With r²SCAN, we obtain for SnV4O12 (P-1) an enthalpy of formation of -2.33 eV/atom.

Calculations on AlGa₂InO₆ (Pna2₁, orthorhombic) with r²SCAN yield an enthalpy of formation of -2.29 eV/atom.

With r²SCAN, we obtain for Be₁₃Mg (Fm3̄c, cubic) an enthalpy of formation of 0.00 eV/atom.

With r²SCAN, we obtain for Cu₄YP₂ (C2/c, monoclinic) (no spin) an enthalpy of formation of -0.57 eV/atom.